Computed values

2H-molybdenum sulfide selenide
functional: r2SCAN + SOC
remark: The undoped crystal's own electrons and holes change the coefficient by 10 μV/K or more up to 10¹⁸ per cm³ at 900 K, and the second set's often at heavier doping and lower temperature too. Those values hang on the gap, and on giving electrons and holes the same relaxation time. r2SCAN usually makes a gap too narrow. HSE06 gives these bands a gap of 1.35 eV
intrinsic c-axis thermopower at 600 K: -261 μV K⁻¹
intrinsic c-axis thermopower at 900 K: -158 μV K⁻¹

tetragonal TiMnRuGe (space group I-4m2)
functional: r2SCAN + SOC
orbital contribution to the Mn magnetic moment with spins oriented along the c axis: 0.025 μB
mL(Mn) with spins along the a direction: 0.018 μB

triclinic Ca2TiSnSi2O10 (space group P-1), tin-site aluminum (Al_{Sn}), Δμ at the growth limit of lowest defect ΔHf
functional: r2SCAN with HSE06 band edges
formation energy with the Fermi level at midgap: 0.71 eV

orthorhombic CrFe4Ga (space group Imma)
functional: r2SCAN + SOC
μ_orb of Cr (spins ∥ b): -0.012 μB
mL(Cr) with spins along the a direction: -0.019 μB

hexagonal Hf2Ir3Al (space group P63/mmc)
functional: DFT-r2SCAN
Vzz at the Hf nucleus: 2.40 ×10²¹ V/m²
Hf quadrupolar coupling constant CQ (absolute value): 195 MHz
position of the highest-frequency peak in the hafnium NQR spectrum: 41.9 MHz
Vzz at the Ir nucleus: -24.6 ×10²¹ V/m²
ηQ(Ir): 0.53

monoclinic Mn2Pd3Cu2 (space group C2/m)
functional: r2SCAN + SOC
magnetic anisotropy constant K: 0.13 MJ/m³
magneto-crystalline anisotropy energy E_MCA: 0.040 meV per magnetic atom

LiO(10-12) [P63/mmc]/BaHCl(001) [P4/nmm] interface
functional: r2SCAN+rVV10
separation work: 0.54 J m⁻²
shortest nearest-neighbour distance across the interface: 2.45 Å
interface dipole: -0.12 eV

monoclinic Na2AgPtO4 (space group P2/m)
functional: r2SCAN shifted to the HSE06 gap
direct absorption coefficient at 589 nm: 47 per μm

indium vanadate-V, vanadium-site silicon (Si_{V}), Δμ at the growth limit of lowest defect ΔHf
functional: r2SCAN with HSE06 band edges
formation energy with the Fermi level at midgap: 1.90 eV

orthorhombic SrIrIn6 (space group Pmma)
functional: DFT-r2SCAN
Ir quadrupolar coupling constant CQ (absolute value): 102 MHz
position of the highest-frequency peak in the iridium NQR spectrum: 55.1 MHz

LaTe3 (space group Cmcm)
functional: r2SCAN + SOC
remark: The undoped crystal's own electrons and holes change the coefficient by 10 μV/K or more up to 10²¹ per cm³ at 300 K, up to 10²¹ at 600 K and up to 10²¹ at 900 K, and the second set's often at heavier doping and lower temperature too. Those values, of which some even have their sign reversed, hang on the overlap, and on giving electrons and holes the same relaxation time. r2SCAN can close a real gap. HSE06 gives these bands no gap
intrinsic Seebeck coefficient along the a axis at 600 K: -4 μV K⁻¹
intrinsic Seebeck coefficient along the a axis at 900 K: -6 μV K⁻¹
undoped thermopower at 300 K with ∇T along b: 10 μV K⁻¹
undoped thermopower at 600 K with ∇T along b: 49 μV K⁻¹

monoclinic TiGe2O6 (space group C2/c), oxygen monovacancy (V_{O}), 8f site at (0.13, 0.52, 0.44)
functional: DD-RSH-CAM
transition level ε(2+/0) measured from the VBM: 4.30 eV
transition level ε(2+/0) measured down from the CBM: 2.84 eV

Ti2CS MAX phase
functional: r2SCAN + SOC
remark: The undoped crystal's own electrons and holes change the coefficient by 10 μV/K or more up to 10²¹ per cm³ at 300 K, up to 10²¹ at 600 K and up to 10²¹ at 900 K, and the second set's often at heavier doping and lower temperature too. Those values hang on the overlap, and on giving electrons and holes the same relaxation time. r2SCAN can close a real gap
undoped Seebeck coefficient at 300 K in the density-of-states scattering model: -2 μV K⁻¹
undoped Seebeck coefficient at 600 K in the density-of-states scattering model: -2 μV K⁻¹
undoped Seebeck coefficient at 900 K in the density-of-states scattering model: 0 μV K⁻¹

Mg2Hf2Ir3 (space group R-3m)
functional: DFT-r2SCAN
Hf quadrupolar coupling constant CQ (absolute value): 1726 MHz
position of the highest-frequency peak in the hafnium NQR spectrum: 370 MHz

CuHg2InS4 (space group Pmn21), Hg vacancy
functional: DFT-HSE06
transition level ε(0/2-) measured from the VBM: 0.27 eV
transition level ε(0/2-) measured down from the CBM: 0.45 eV

tetragonal TiMnCu4In2 (space group P4/mmm)
functional: r2SCAN + SOC
magnetic anisotropy constant K: -0.029 MJ/m³
magneto-crystalline anisotropy energy E_MCA: -0.021 meV per magnetic atom

monoclinic NiFeNbO4F2 (space group Pm)
functional: DFT-r2SCAN
Curie–Weiss temperature: -374 K

triclinic Ni7Rh2Pd (space group P-1)
functional: r2SCAN + SOC
magnetic anisotropy constant K: 0.41 MJ/m³
magneto-crystalline anisotropy energy E_MCA: 0.034 meV per magnetic atom
anisotropy field: 1.4 T
magnetic hardness parameter κ: 0.95
upper bound on (BH)_max: 113 kJ/m³

amorphous O-Nb (28.6 at.% Nb, balance O), interstitial copper (Cu_{i})
functional: DFT-HSE06
remark: this method failed its lab check; a learned potential made the glass; the carrier often lies away from the defect
site-to-site spread (1σ) of the (0/-1) transition level above the valence band maximum: 0.23 eV

amorphous W0.52Nb0.48
functional: DFT-r2SCAN
remark: a learned potential made the glass
E: 131.442 GPa

trigonal Fe10Al6B (space group P-31m)
functional: r2SCAN + SOC
orbital contribution to the Al magnetic moment with spins oriented along the c axis: -0.003 μB
orbital contribution to the B magnetic moment with spins oriented along the c axis: -0.002 μB
orbital magnetic moment of aluminum with spins along [1 −1 0]: -0.002 μB
orbital magnetic moment of boron with spins along [1 −1 0]: -0.002 μB

rhombohedral CaLa2Co (space group R3m)
functional: DFT-r2SCAN
ρλ figure of merit along the worst transport axis: 36.8 ×10⁻¹⁶ Ω m²

hexagonal zirconium trichloride (space group P63/mcm)
functional: BLYP
remark: it relaxed far from the starting structure
spin contribution to the Zr magnetic moment: 0.00 μB

monoclinic zirconium triselenide (space group P21/m)
functional: r2SCAN + SOC
remark: The undoped crystal's own electrons and holes change the coefficient by 10 μV/K or more up to 10¹⁸ per cm³ at 600 K and up to 10¹⁹ at 900 K, and the second set's often at heavier doping and lower temperature too. Those values, of which some even have their sign reversed, hang on the gap, and on giving electrons and holes the same relaxation time. r2SCAN usually makes a gap too narrow. HSE06 gives these bands a gap of 0.93 eV
intrinsic S at T = 300 K along the principal axis with the smallest σ: 32 μV K⁻¹